DFT results

We ran HISS on V_O near the m-HfO2(001)/a-SiO2 interface (2.0 Å into the amorphous SiO2 from interface 1) (remark: one site in one model; a nearby site is lower; a lower state of another sort isn't counted; the same calculation in HSE06 missed its lab check) and found that its trap level E_t(+2/0) above E_V of monoclinic HfO2 is 4.91 eV.